compound	symmetry	functional	E_form [eV atom⁻¹]
ordered Hf0.5Ti0.5Si1.5Ge0.5	Cm	PBEsol	-0.6